Calculated properties

When tetragonal zinc tin selenide ZnSn2Se3 [I4/mmm] is calculated with LDA, the formation energy is -0.4 eV per atom.